| Formula | System | Method | Remark | Result |
|---|---|---|---|---|
| amorphous mixed oxide of indium, gallium and zinc in the atomic proportions 2:1:2 | In atom (neighbours O at 2.05, 2.13, 2.15, 2.17 and 2.23 Å; nearest metal Ga at 2.89 Å; 2.36 Å from the defect) at an O vacancy (charge +1; the missing O was bonded to 3 In and 1 Ga; nearest metals Ga at 1.8 Å, In at 2.4 Å, In at 2.4 Å, In at 2.5 Å and Ga at 3.6 Å) | HSE06 on r²SCAN geometries | a learned potential made the glass; this form is never the stable one in HSE06 | net s spin on the atom (in its PAW sphere) 0.003 electrons; net p spin on the atom (in its PAW sphere) 0.001 electrons; net d spin on the atom (in its PAW sphere) 0.002 electrons |
| the reaction SiH2Cl2* → SiHCl2* + H* on Rh(211) | - | rev-vdW-DF2 | it probably has a faster way to split; the saddle is mainly another motion than the bond's breaking; further bonds break past the saddle | Si-H distance in the transition state (breaking bond) 1.56 Å; magnitude of the transition state's imaginary frequency (rigid slab) 124 cm-1; net Bader charge on the adsorbate in the transition state 0.00 e; zero-point correction to the forward barrier -0.06 eV |
| Ca₃Ti₂O₇ in the Ruddlesden-Popper structure | stress-free, space group Cmc21, the ideal Ruddlesden-Popper cell's axes a ≤ b | r²SCAN+rVV10 | not checked against measurements; from finite fields, so perhaps 2-3% low | optical permittivity along a 4.94; optical permittivity along b 4.94; optical permittivity along c 4.78 |
| gas-phase dissociative electron attachment e⁻ + EtNH2 → NHEt⁻ + H | parent molecule: ethylamine | PBE0-D3(BJ)//ωB97X-D3(BJ) | not checked against measurements | thermochemical threshold energy at 0 K 3.64 eV |
| copper | copper-vacancy-assisted migration of copper-site palladium, path: the lowest for long-range travel | RPBE | a rival form or path lies close; the same calculation in PBEsol missed its lab check | migration volume (positive if pressure raises the barrier) 1.2 Å³; slope of the migration barrier with tensile biaxial strain in the (111) plane (minimum over orientations) -32 meV/%; slope of the migration barrier with tensile biaxial strain in the (111) plane (maximum over orientations) 7 meV/%; slope of the migration barrier with tensile strain under uniaxial stress along [100] (minimum over orientations) -57 meV/%; slope of the migration barrier with tensile strain under uniaxial stress along [100] (maximum over orientations) 26 meV/% |
| a-InGaZnO₄ cooled at a rate of 3 × 10¹² K/s | O atom (neighbours Ga at 1.79 Å (which has 3 O), In at 2.14 Å (5 O), In at 2.25 Å (6 O); 1.99 Å from the defect) at an O vacancy (charge +2; the missing O was bonded to 1 In and 2 Ga; nearest metals Ga at 2.2 Å, In at 2.5 Å, Ga at 2.7 Å, Ga at 3.2 Å and In at 3.7 Å), 1 eV broadening, energy scale calibrated to ZnO's measured peak | r²SCAN with a full core hole | such values missed their lab check; a learned potential made the glass; includes a lasting rearrangement of the glass | onset of the O K-edge absorption (where the cross-section reaches 0.25 Mb) 531.46 eV; centroid of the O K-edge absorption (over 528 to 548 eV) 538.14 eV; peak energy of the O K-edge absorption (1st of 3 peaks) 533.1 eV; peak energy of the O K-edge absorption (2nd of 3 peaks) 538.0 eV; peak energy of the O K-edge absorption (3rd of 3 peaks) 544.9 eV |
| the aqueous cleavage of the Si-N bond of SiF3-N(SiH3)2 (a cluster model of silicon nitride) by HF with acetic acid | 3 further explicit waters, etchant at 1 mol/L, its parts already together, associative path | PBE0-D3(BJ)/SMD//B3LYP-D4 | this method missed its lab check; the change with temperature is unreliable; ωB97M-V's Si-N barriers are far below those from measured etch rates | log10 of the Eyring rate per bond in s⁻¹ (80 °C, 1 mol/L of preassociated etchant) 6.3 |
| Si-N bond breaking by H2O (H₃PO₄-assisted, aqueous, Si3N4 cluster model Si(NH₂)₃-NHSi(NH₂)₃) | 3 further explicit waters, etchant at 1 mol/L, associative path | LC-ωPBE-D3(BJ)/SMD//B3LYP-D4 | this method missed its lab check | Gibbs energy of the reactant complex relative to the separated reactants (25 °C) -46.8 kJ/mol; Gibbs energy of the first transition state relative to the separated reactants (Si-O forms, 25 °C) -15.2 kJ/mol; Gibbs energy of the first intermediate relative to the separated reactants (adduct, 25 °C) -37.2 kJ/mol; Gibbs energy of the second intermediate relative to the separated reactants (adduct, 25 °C) -45.4 kJ/mol; Gibbs energy of the third transition state relative to the separated reactants (H transfer, 25 °C) -41.3 kJ/mol; Gibbs energy of the third intermediate relative to the separated reactants (adduct, 25 °C) -67.8 kJ/mol |